alpha-Al₂O₃ in R3̄c, hydrogen–nitrogen defect pair (Hᵢ–N(O)), lowest-energy configuration for each charge state
functional: DD-r2SCAN
remark: not checked against measurements
lowest principal value of the elastic dipole (positive if it expands the crystal) (charge 0): 2.9 eV
middle principal value of the elastic dipole (positive if it expands the crystal) (charge 0): 5.7 eV
highest principal value of the elastic dipole (positive if it expands the crystal) (charge 0): 9.4 eV

scission of SiHCl₃* into SiHCl₂* and Cl* on Si-terminated MnP-type RhSi(011) (cell axes ordered b < a < c)
functional: optB88-vdW//rev-vdW-DF2
remark: the same calculation in rev-vdW-DF2 missed its lab check; the path may rise further; only an estimate, as no saddle converged
activation barrier from the adsorbed reactant: 0.19 eV
energy of the transition state relative to the gas-phase reactant: -0.39 eV